* amorphous gallium-zinc oxide (1:1 Ga:Zn), O atom (bonded to 1 Ga and 2 Zn at 1.84 to 1.95 Å), pristine, quenched model 5: LAK on r2SCAN geometries (remark: such values missed their lab check; a learned potential made the glass) oxygen-17 quadrupolar coupling C_Q 4.97 MHz
* w-aluminum nitride, Sc$_{\mathrm{Al}}$-Hf$_{\mathrm{Al}}$ pair, charge 0, spin 1/2, about C1 symmetry, nucleus: Al with 4 N at 1.86 to 1.92 Å, 3.05 Å from the atom with the most spin: HSE06 (remark: the isotropic part lacks core polarization) ²⁷Al Fermi contact coupling A$_{iso}$ -4.00 MHz, ²⁷Al anisotropic hyperfine constant b (A∥ = a + 2b) 4.86 MHz
* clean Ir(100) surface after uptake of 13.6 Cl atoms/nm², 1.18 nm² supercell: rev-vdW-DF2//r2SCAN+rVV10 (remark: a rebuilt layer, which a real surface needn't reach; r2SCAN+rVV10 missed its lab check on level shifts) vacuum level relative to the Fermi level 6.48 eV, Δφ vs. the unmodified surface 0.68 eV
* titanium in P6$_{3}$/mmc, diffusion of interstitial Cr: PBEsol on r2SCAN geometries (remark: not checked against measurements; a lower path may be missing; activation energies built on it missed their lab check) migration barrier E$_{m}$ (∥ [001]) 0.13 eV
* hafnon (hafnium silicate), H$_{\mathrm{i}}$-B$_{\mathrm{Si}}$ pair, charge +1, spin 1/2, about C1 symmetry, nucleus: O with 1 B at 1.41 Å and 2 Hf at 2.17 to 2.28 Å, 2.44 Å from the atom with the most spin: HSE06 ¹⁷O isotropic hyperfine coupling constant -7.62 MHz, A$_{dip}$(¹⁷O) (A∥ = A$_{iso}$ + 2A_dip) -12.4 MHz, ¹⁷O C$_{Q}$ -4.24 MHz, EFG asymmetry (V$_{xx}$ − V$_{yy}$)/V$_{zz}$ 0.58, Voronoi atomic spin population ρ 0.070 electrons, s-projected spin magnetization within the atom's PAW sphere 0.002 electrons
* H-covered Si(110) with one adatom bound to each topmost Si, etch step (*Si)(*SiH)2SiCl + Cl2(g) → (*SiH)2SiCl2 + *SiCl (Cl2 breaking the Si-Si back bond), cell area 1.25 nm²: r2SCAN+rVV10 product Si–Cl bond length (shorter of the two newly formed bonds) 2.08 Å, d(Si-Cl) of the newly formed bond in the product, longer of two 2.09 Å
* wurtzite zinc oxide, Pd$_{\mathrm{Zn}}$ defect, charge +2, spin 1, about C3v symmetry, nucleus: Zn with 4 O at 1.92 to 2.06 Å, 3.02 Å from the atom with the most spin, mean of 3 alike: DD-PBE0 on HSE06 geometries zinc-67 nuclear quadrupole coupling constant (NQCC) 29.9 MHz, Voronoi atomic spin population ρ -0.001 electrons
* amorphous In-Ga-Zn oxide (In:Ga:Zn = 2:3:1), Ga atom (neighbours O at 1.81, 1.87 and 1.89 Å; H at 1.61 Å; nearest metal Zn at 3.01 Å; 1.61 Å from the defect) at an O vacancy holding one H (charge +1; as H on metal; the missing O was bonded to 2 In, 1 Ga and 1 Zn; nearest metals Ga at 2.1 Å, In at 2.2 Å, Zn at 2.3 Å, In at 2.9 Å and Ga at 3.5 Å): HSE06 ΔSCF on r2SCAN geometries (remark: not checked against measurements; a learned potential made the glass; without the cell's charged background, about 0.2 eV higher per unit of positive charge) Ga 2p chemical shift in binding energy, referenced to the average of all Ga sites in the defect-free film -0.60 eV
* WSSe/WSSe bilayer whose lower layer has its Se side up and upper layer its Se side down (S-W-Se then Se-W-S from the bottom), sliding from AbA BcB to AbA CaC, 8 GPa pressure applied perpendicular to the layers, first letter is the lowest site, anion sites in capitals: rev-vdW-DF2 (remark: not checked against measurements) a (fixed at the monolayer value) 3.234 Å, change in the vacuum-to-vacuum electric potential difference, top minus bottom 218.8 mV, switchable out-of-plane polarization P_2D (half the absolute change in dipole per area) 0.969 pC/m, C11 component of the monolayer's 2D stiffness tensor 137.3 N/m, C12 component of the monolayer's 2D stiffness tensor 26.4 N/m
* rutile (titanium dioxide), Tc$_{\mathrm{Ti}}$ defect, net magnetization 3 μB (q = 0), 2 μB (q = -1): DD-r2SCAN (remark: depends on the cell's size; the host also self-traps holes; such values missed their lab check) E$_{em}$ for hole capture at q = -1 (vertical, if radiative) 2.18 eV
* barium and tungsten co-doped tetragonal-phase HfO$_{2}$ (P42/nmc), at 6.25% and 6.25% of cation sites, respectively, σ = 0, single SQS configuration, Hf$_{28}$Ba$_{2}$W$_{2}$O$_{64}$: HSE06 (remark: not checked against measurements; the tetragonal cell is distorted, and is tetragonal only on average) smallest of the three pseudocubic lattice parameters 5.133 Å, length of the middle pseudocubic axis 5.148 Å, longest pseudocubic lattice constant 5.224 Å
* V_O + H near the interface of a-SiO$_{2}$ on a-InGaZnO$_{4}$, 5.6 Å deep in a-SiO$_{2}$, measured from interface 2: HSE06 (remark: one site in one model; one charge is only metastable; this method missed its lab check) (+1/0) charge transition level above the a-InGaZnO$_{4}$ VBM 3.76 eV
* HZO in Pc, V$_{\mathrm{O}}$-Ga$_{\mathrm{Hf}}$ pair, O position, neighbour shell 2 Hf + 1 Zr averaging 2.11 Å, spin moment 1 μB at q = -2, 0 μB at q = -3: HSE06 (remark: it has rearranged away from the named sites) trap level E$_{t}$ − E$_{v}$ (2-/3-) 5.18 eV, trap depth E$_{c}$ − E$_{t}$ (2-/3-) 0.44 eV
* SiH$_{3}$SiH$_{2}$SiH$_{2}$ adsorbed on Si-terminated tetragonal MoSi$_{2}$(112) precovered with 4.0 PF$_{3}$ per nm², supercell area of 1.24 nm²: rev-vdW-DF2 (remark: the surface itself rearranges; the layer rearranges into a lower form than its reference; an adsorbed state may be short-lived; the layer has a lower arrangement that the search missed; the search may have missed a lower arrangement of the layer) d$_{min}$(Si_ads-Si_surf) 2.38 Å, longest Si–H bond in the adsorbed species 1.50 Å, max. Si-Si bond length (adsorbate) 2.35 Å
* amorphous Nb2O5, reaction Nb-O + NH3 → Nb-NH2 + H-O of one molecule with one Nb-O bond, at one 2.01 Å bond picked as typical, with the attacked Nb bonded to 5 O, and the leaving O to 3 Nb at angles of 105° and 124° to the bond, with the molecule beside it, before it reacts: r2SCAN+rVV10 (remark: a learned potential made the glass; other bonds change too) q$_{Bader}$(attacked Nb) 2.75 e, Bader charge on the leaving O atom -1.20 e, AIM charge on the nitrogen atom from the reactant molecule -1.26 e, AIM charge on the hydrogen atom being transferred 0.45 e
* amorphous In-Zn oxide (In:Zn = 2:1), O atom (neighbours Zn at 2.05 Å (which has 4 O), In at 2.10 Å (5 O), In at 2.22 Å (7 O), In at 2.24 Å (5 O); 3.9 Å from the defect) at an O vacancy holding one H (charge +1; as H on metal; the missing O was bonded to 4 In and 1 Zn; nearest metals Zn at 2.1 Å, In at 2.3 Å, In at 2.3 Å, In at 2.5 Å and In at 2.7 Å): LAK on r2SCAN geometries (remark: such values missed their lab check; a learned potential made the glass) oxygen-17 quadrupolar coupling C_Q 0.89 MHz, electric-field-gradient (EFG) asymmetry η 0.63
* an O vacancy near the interface of HfO2 on GaAs(110), 5.4 Å into the amorphous HfO2 from interface 1, the upper (110) face of GaAs against HfO2, at a site bonded to 3 Hf: HSE06 (remark: one site in one model) M$_{tot}$ (spin) for charge state 0 0.00 μ_B, nearest Hf–Hf spacing across the vacancy for q = 0 3.19 Å
* the gas-phase protolysis MoH2(EtCp)2 + N2H4 → MoH2(NH2NH)(EtCp) + EtCpH, EtCpH: 1-ethylcyclopentadiene: ωB97X-D3(BJ) new Mo–N bond length in the first product 1.93 Å, Mayer bond order of the first product's new molybdenum–nitrogen bond 1.26, partial atomic charge (Hirshfeld) on Mo in product 1 0.38 e, H–C internuclear separation for the new bond in the second-listed product 1.11 Å, Mayer bond order between the newly bonded H and C atoms in the second product 0.92
* zinc-blende SiGe in F$\bar{4}$3m, V$_{\mathrm{Si}}$-B$_{\mathrm{Si}}$ pair, ordered-alloy cell, N↑ − N↓ equivalent to 2 μB with defect charge -1 and 1 μB with defect charge -2: r2SCAN (remark: the spin is unsure; the pair isn't bound at some charges; such barriers missed their lab check, and real ones can be far lower) classical activation energy for electron capture at charge -1, from the CC diagram 0.14 eV, Marcus barrier for conduction-band electron capture by the -1 charge state 0.02 eV, Marcus barrier for hole capture in charge state -2 0.56 eV
* boron arsenide in F$\bar{4}$3m, P_B at the B core of the 30° Shockley partial dislocation, Burgers vector 1/6⟨112⟩, line along ⟨110⟩, glide plane (111), core structure: glide set, with its core atoms paired along the line, one defect per 13.5 Å of line: HSE06 on r2SCAN geometries (remark: the same calculation in r2SCAN missed its lab check in Si; includes the potential of a charged line, which depends on the cell) segregation energy to the dislocation with E$_{F}$ at VBM + 0.12 eV, sign chosen so that positive means attraction 1.69 eV, segregation energy to the dislocation with E$_{F}$ at VBM + 1.16 eV, sign chosen so that positive means attraction 1.81 eV
* V_O + H near the interface of a-ZrO$_{2}$ on a-Al$_{2}$O$_{3}$, 0.6 Å deep in a-ZrO$_{2}$, measured from interface 1: HISS (remark: one site in one model; a lower structure may be missing; the passivant doesn't stay bonded at the defect; includes a wider rearrangement of the stack; its depth differs with its charge; not checked against measurements) hydrogen binding energy (positive when bound, relative to the free atom) for a charge-conserving reaction at q = +2 1.22 eV
* boron nitride in F$\bar{4}$3m, C$_{\mathrm{N}}$-C$_{\mathrm{N}}$ pair, charge +1, spin 1/2, about C2v symmetry, nucleus: B with 4 N at 1.54 to 1.56 Å, 3.83 Å from the atom with the most spin, mean of 2 alike: DD-PBE0 on HSE06 geometries isotropic hyperfine parameter a for ¹¹B 1.91 MHz, dipolar hyperfine coupling T of ¹¹B (A∥ = a$_{iso}$ + 2T) 2.06 MHz, ¹¹B quadrupolar coupling constant C$_{Q}$ 0.10 MHz, Voronoi atomic spin population ρ 0.012 electrons
* (100)-oriented aluminum with 0.8 × 10¹⁴ fluorine atoms/cm² added to its bare surface, recoil ejection of Al from the surface, Al launched straight out along the surface normal, 8×Al-Al + 1×Al-F bonds, 1.16 Å under the highest atom, A = 1.27 nm², T = 0 K: r2SCAN molecular dynamics (remark: this method missed its lab check on differences between elements' cohesive energies; it probably has to squeeze past another atom; from the kinematics of one elastic head-on hit from behind, so not a sputtering threshold) minimum He projectile energy E$_{min}$ for the threshold recoil 10.9 eV, minimum Ne projectile energy E$_{min}$ for the threshold recoil 5.00 eV, minimum Ar projectile energy E$_{min}$ for the threshold recoil 5.08 eV, minimum Kr projectile energy E$_{min}$ for the threshold recoil 6.64 eV, minimum Xe projectile energy E$_{min}$ for the threshold recoil 8.65 eV, critical electron-beam energy for recoil ejection 57.0 keV
* a-HfO$_{2}$/ML-WS$_{2}$, W atom (bonded to 5 S at 2.37 to 2.41 Å; 2.4 Å from the defect's centre; 3.0 Å into the monolayer WS2 from the other interface) at an S vacancy (charge -1; spin moment 1 μB; 1.5 Å into the monolayer WS2 from the interface) in a stack: HSE06 ΔSCF on HSE06+D3(BJ) geometries (remark: atoms' shifts narrowly missed their lab check; one small model of the interface; the mean of any spin-split line) E$_{B}$(W 4f, with defect) − E$_{B}$(W 4f, same atom without defect) -0.89 eV
* BiSbTe3 in P2/m, Pt on Sb's site, an ordered alloy, with the pure elements as reservoirs: r2SCAN+rVV10 with HSE06 band edges (remark: an unsure finite-size correction; not checked against measurements) formation energy ΔE$_{f}$ with the Fermi level at the center of the bandgap 0.40 eV, stable charge state q at midgap E$_{F}$ 1 e
* the reaction chd* → cyclo[CH2CHCHCHCHCH]* + H* on Rh(111) precovered with 2.5 Me-amd per nm², 1.57 nm² cell, Me-amd: N,N'-dimethylacetamidinate, chd: 1,3-cyclohexadiene: r2SCAN+rVV10//rev-vdW-DF2 (remark: the same calculation in rev-vdW-DF2 missed its lab check on clean surfaces' barriers; any barrier to entering the layer is left out; the slab's lower magnetic state isn't used) TS energy vs. gas-phase reactant -1.96 eV
* H interstitial near the interface of SiO$_{2}$ and Si$_{0.5}$Ge$_{0.5}$(001) strained to Si, 0.6 Å into the amorphous SiO2 from interface 1, bonded to 2 Si at charge +1, bonded to 1 Si at charge -1, Fermi level at the VBM of Si0.5Ge0.5, against H2 molecules: HISS (remark: one site in one model; not checked against measurements) E$_{f}$ (q = +1) 0.97 eV
* a 4-atom Nb cluster on bare tetragonal W2N(001), of the β-Mo2N type: PBEsol (remark: the surface is metastable, as it has a lower form; the same calculation in r2SCAN+rVV10 missed its lab check; reactions weren't searched for, so a lower one may exist) ΔE (surface-bond-breaking vs lowest-energy intact configuration) -0.24 eV
* H in place of one Si atom 1.9 Å below the Si-terminated TaSi2(10-12) surface, H sits at the side of the vacancy, whose formation is included: r2SCAN+rVV10 on rescaled rev-vdW-DF2 geometries (remark: the same calculation in rev-vdW-DF2 missed its lab check on pure metals; metastable, as a structure with a displaced host atom lies over 1 eV lower) substitution energy of H for Si, H from gaseous ½ H$_{2}$, Si returned to solid Si 2.56 eV, ΔE$_{seg}$ (this site minus the equivalent site at 4.2 Å depth) 0.10 eV
* BP in F-43m, interstitial Cu at the B core of the 30° Shockley partial, Burgers vector 1/6⟨112⟩, line along ⟨110⟩, glide plane (111), core structure: glide set, with its core atoms paired along the line, one defect per 12.8 Å of line: HSE06 on r2SCAN geometries (remark: not checked against measurements) lowest-formation-energy charge state in the dislocation core, E$_{F}$ at midgap 1 e, thermodynamically stable defect charge state in bulk, midgap Fermi level 1 e
* CH_Se in free-standing monolayer 1T-HfSe$_{2}$: HSE06 (remark: a charge is only barely stable) most stable charge state for E$_{F}$ at midgap -1 e, highest thermodynamically stable charge state 1 e, lowest stable charge state -1 e
* amorphous indium-gallium oxide (3:1 In:Ga), O atom (bonded to 2 In and 1 Ga; 2.56 Å from the defect) at interstitial H (charge -1; as H on metal; nearest metals In at 1.8 Å, In at 2.0 Å, Ga at 2.9 Å, In at 3.1 Å and In at 3.3 Å): LAK on r2SCAN geometries (remark: such values missed their lab check; a learned potential made the glass; usually not the lowest form at this charge) oxygen-17 quadrupolar coupling C_Q 4.33 MHz